Within r2SCAN+rVV10//rev-vdW-DF2, CH2NH(ads) → CH2(ads) + NH(ads) on mixed-terminated (Ni/Si) NiSi(111) (remark: not checked against measurements) is found to have a ΔrE for separately adsorbed species of -0.43 eV.
the reaction C2H2(g) + e⁻ → C2H⁻(g) + H(g) (parent molecule: acetylene) was studied in B2GP-PLYP-D3(BJ)//ωB97X-D3(BJ) (remark: not checked against measurements), where its 0 K thermochemical threshold energy equals 2.71 eV.
gaseous Cr(CO)2 (name: dicarbonylchromium) was studied in r2SCAN-D4//ωB97X-D3(BJ), where its ionisation energy (vertical) equals 6.39 eV and its adiabatic IE equals 6.19 eV.
Within DD-PBE0 on HSE06 geometries, the point defect Ta_i in monoclinic hafnium oxide (charge -2, spin 1/2, about C1 symmetry, nucleus: Hf with 7 O at 2.03 to 2.24 Å, 5.23 Å from the atom with the most spin) (remark: this charge is never the stable one) is found to have an atomic spin population (Voronoi partitioning) of 0.014 electrons.
Within transition-state theory on optB88-vdW//r2SCAN+rVV10 (no better than guessing on published processes), the initial uptake of isopropoxodimethylaluminium with no inhibitor on Cu with native oxide, represented by Cu2O(100) bearing 5.6 bridging OH/nm², compared to a-SiO2 bearing 4.1 OH/nm² (precursor at 10 Pa) (remark: r2SCAN+rVV10 missed its lab check on sticking probabilities; first steps on ideal surfaces, not a film's selectivity; one patch of a glass that a learned potential made; the reference surface relaxed to a lower form; the slab has a lower form; this approach missed its lab check on selectivity; uptake on SiO2 may be too high) is found to have an orders of magnitude in uptake-rate ratio, oxidized Cu over SiO2, at 150 °C of 0.0, an orders of magnitude in uptake-rate ratio, oxidized Cu over SiO2, at 250 °C of 0.0 and an orders of magnitude in uptake-rate ratio, oxidized Cu over SiO2, at 350 °C of 0.0.
a free pair of neutral vanadium and lutetium atoms (lowest electronic state found, classical scattering by the repulsive part of the potential, by centre-of-mass energy) was studied in scalar-relativistic LDA (remark: not checked against measurements), where its σMT(E = 100 eV) equals 3.86 Å², its σMT(E = 300 eV) equals 2.51 Å², its σMT(E = 1000 eV) equals 1.45 Å² and its σMT(E = 3000 eV) equals 0.782 Å².
a free pair of neutral neon and manganese atoms (lowest electronic state found, classical scattering by the repulsive part of the potential, by centre-of-mass energy) was studied in scalar-relativistic MP2 (remark: not checked against measurements), where its σMT(E = 100 eV) equals 2.59 Å², its σMT(E = 300 eV) equals 1.38 Å², its σMT(E = 1000 eV) equals 0.656 Å² and its σMT(E = 3000 eV) equals 0.296 Å².
Within r2SCAN+rVV10, the band of the symmetric N-C stretch of CH3 bonded to N (mixed with the rock of CH3 bonded to N; 3 modes per cell) at the reacting site after the step N-H* + Hf(NMe2)4 → N-Hf(NMe2)3* + HNMe2 on β-Si3N4(0001) surface terminated with 6.0 NH2 and 6.0 NH per nm² (1.5 nm² cell) (remark: not checked against measurements; the product may have lower forms) is found to have an infrared intensity I⊥ (per cell, field perpendicular to the surface plane) of 11 km/mol.
Within scalar-relativistic PBE0, an isolated pair of neutral Cu and Mo atoms (lowest electronic state found, relative to the separate atoms) (remark: not checked against measurements) is found to have an E_int at R = 2.2 Å of -1.059 eV.
Within scalar-relativistic r2SCAN, a free pair of neutral chlorine and strontium atoms (lowest electronic state found, spin-unrestricted) is found to have a 2M_S at R = 0.5 Å of 1, a 2M_S at R = 0.6 Å of 1, a 2M_S at R = 0.7 Å of 1, a 2M_S at R = 0.8 Å of 1, a 2M_S at R = 0.9 Å of 1 and a 2M_S at R = 1 Å of 3.
chlorine interstitial defect in amorphous In-Ga-Zn oxide of metal composition In:Ga:Zn = 2:3:1 (at a site where it rests at charge -1 as a chloride ion, with Cl bonded to In at 2.62 Å, Ga at 2.66 Å, In at 2.69 Å, In at 2.72 Å, Fermi level at the conduction band minimum, against ½Cl2) was studied in DD-PBE0 (remark: a learned potential made the glass; not checked against measurements; one site in one model), where its defect formation energy E^f[X^q] for q = -1 equals -1.43 eV.
Within LAK on r2SCAN geometries, SiGe (F-43m) with In on 3.12% of the Ge sites (7.3×10²⁰ cm⁻³) (ordered alloy, periodic array of neutral dopants, at the undoped r2SCAN lattice, no spin-orbit coupling) (remark: not checked against measurements) is found to have a doped-to-undoped band velocity ratio at the Fermi surface, corrected for supercell band folding of 0.97, a retained spectral weight (unfolded band, Fermi surface) of 79 %, an In band character at EF of 8.0 % and a pre-doping band weight on the replaced atom at EF of 1.8 %.